Calculated properties

Within r²SCAN, MgAu5As in P4/mmm is found to have a ΔE$_f$ of -0.14 eV atom⁻¹.
Within TPSS, rhombohedral Ca1 H1 N1 Sr1 in R3m, #160 is found to have a ΔE$_f$ of -0.75 eV atom⁻¹.
Within LDA, tetragonal Ba1 Cu1 Ge3 in I4mm, #107 is found to have a ΔE$_f$ of -0.44 eV atom⁻¹.
Within r2SCAN+rVV10, RbHgInF6 in P312 is found to have a ΔE$_f$ of -2.47 eV atom⁻¹.
Within LDA, orthorhombic Ge1 Mg1 N1 P1 in I2$_1$2$_1$2$_1$, #24 is found to have a ΔE$_f$ of -0.38 eV atom⁻¹.
tetragonal Au1 Pd2 Sc3 in P4/mmm, #123 was studied in r²SCAN, where its ΔE$_f$ equals -0.91 eV atom⁻¹.
cubic Cu1 Ni7 in Fm$\bar{3}$m, #225 was studied in MACE-MPA-0 (machine-learned potential), where its ΔE$_f$ equals 0.02 eV atom⁻¹.
Within OFR2, tetragonal Ba3 C4 La1 in I4/mmm, #139 (remark: doubtful: it includes the strain energy of another functional's geometry) is found to have a ΔE$_f$ of 0.92 eV atom⁻¹.
cubic Pd1 Sc1 Sn1 Zn1 in F$\bar{4}$3m, #216 was studied in LDA (remark: doubtful: it includes the strain energy of another functional's geometry), where its ΔE$_f$ equals -0.59 eV atom⁻¹.
Within PBEsol, tetragonal Bi1 Lu1 O2 Y1 in I4mm, #107 is found to have a ΔE$_f$ of -2.73 eV atom⁻¹.
monoclinic C4 K1 N4 Na3 in Pm, #6 was studied in LDA, where its ΔE$_f$ equals -0.13 eV atom⁻¹.
rhombohedral Al2 C1 N1 O1 Sc1 in R$\bar{3}$m, #166 was studied in LDA (remark: doubtful: it includes the strain energy of another functional's geometry), where its ΔE$_f$ equals -1.85 eV atom⁻¹.